| Formula | Symmetry | Case | Method | Remark | Result |
|---|---|---|---|---|---|
| Ni4CuIn | F-43m, No. 216 | neutral H_{i}, 24-atom simulation cell, with respect to the elemental phases | PBEsol | not the ground state; doubtful | energy of formation -0.05 eV |
| Sr2N2I | P-1, No. 2 | Na_{Sr}, 1 out of 12 | HSEsol | - | density of states within about 0.4 eV of the Fermi energy 0.267 states/eV per atom |
| Mg2Cd2S3Se | Cm, No. 8 | neutral V_{Mg} (next to 3 S and 1 Se), supercell of 32 atoms | TPSSh | - | calculated largest energy gap near the Fermi level 1.147 eV; calculated E_gap (HOMO-LUMO) 0.613 eV; total spin moment m_s of the cell 1.993 μ_B; largest local spin magnetic moment μ_spin 0.311 μ_B |
| La3Co2Sn7 | P2/m, No. 10 | - | r2SCAN | - | lattice parameter a 4.605 Å; unit cell dimension b 4.633 Å; lattice constant c 14.05 Å |
| NiAgCu2 | I4/mmm, No. 139 | (100)-oriented surface, t_film = 5.6 Å | r²SCAN+rVV10 | - | electron work function 4.69 eV |
| CrAg3Se4 | P-43m | - | r2SCAN | - | density of states within about 0.4 eV of the Fermi energy 0.543 states/eV per atom; spin polarisation of the electronic states near the Fermi level 35.12 %; largest local spin magnetic moment μ_spin 2.135 μ_B |
| SrCa2Cu2 | P4/mbm, No. 127 | Na_{Sr}, 1 out of 6 | HSE06 | doubtful: it includes the strain energy of another functional's geometry | substitution energy 0.06 eV |
| Y5Sc4In4 | I4/m, No. 87 | (101)-oriented surface, t_film = 13.2 Å | vdW-DF3-opt1 | - | density of states within about 0.2 eV of the Fermi energy 1.267 states/eV per atom |
| CaAuZn2Ge | I4mm, No. 107 | neutral Ge_{Au}, supercell of 25 atoms | HISS | - | density of states within about 0.4 eV of the Fermi energy 0.246 states/eV per atom |
| MgLaPdAg | R3m, No. 160 | - | HSE06 | - | density of states within about 0.2 eV of the Fermi energy 0.415 states/eV per atom; ⟨v_F⟩ 6.409 10⁵ m/s |
| γ-CuMoO4 | - | N_{O} (site 6 of 12), 1 out of 24 | HSE06 | doubtful | calculated largest energy gap near the Fermi level 1.007 eV |
| TiRu4NiAl2 | R-3m | neutral Ru vacancy (14-fold site), 32-atom cell | r2SCAN | - | average outward breathing displacement of the defect's nearest neighbours -0.031 Å; largest displacement of a host atom 0.172 Å |
| In3Te4 | R-3m | As substituting for In (site 1 of 2), 1 in 12 | SOGGA | - | density of states within about 0.4 eV of the Fermi energy 0.294 states/eV per atom |
| Hf2VMo3Si3 | Amm2, No. 38 | - | r2SCAN | - | ΔE_f -0.55 eV/atom |
| WTe2 | P-6m2, No. 187 | - | r2SCAN | doubtful | conduction-band effective mass 0.45 mₑ |
| In4S3Se3 | C2, No. 5 | (100)-oriented surface, t_film = 4.9 Å | HSE06 | - | IP 6.55 eV |
| FrNa2AsS4 | I-42m, No. 121 | Te_{S}, 1 out of 16 | HSE06 | - | substitution energy 0.71 eV |
| MgNbPt2 | P4/mmm, No. 123 | (110)-oriented surface, t_film = 6.1 Å | PET-OMat-S (machine-learned potential) | - | E_surf 1.78 J m⁻² |
| Hf2Si | I4/mcm, No. 140 | Ta_{Hf}, 1 out of 16 | PET-MAD-S 1.6 (machine-learned potential) | - | substitution energy 0.27 eV |
| Fe3ZnAl4 | P4/mmm, No. 123 | - | PBEsol+DMFT | - | maximum PM-phase persistent d-shell moment 0.966 μ_B; largest equal-time local magnetic moment of any d shell 1.884 μ_B |
| Nb5WC3N3 | P3m1, No. 156 | O_{N} (site 2 of 3), 1 out of 12 | PBEsol | - | density of states within about 0.4 eV of the Fermi energy 0.358 states/eV per atom |
| BaSc2S3 | P-3m1, No. 164 | (11-20)-oriented surface, t_film = 7.6 Å | r²SCAN+SOC | - | density of states within about 0.2 eV of the Fermi energy 0.551 states/eV per atom |
| IrP2 | P2_1/c, No. 14 | - | PBEsol | - | ΔE_f -0.79 eV/atom |
| Mn2Zr2CGe2 | I4/mmm, No. 139 | - | r2SCAN | - | volume 15.6 Å³/atom |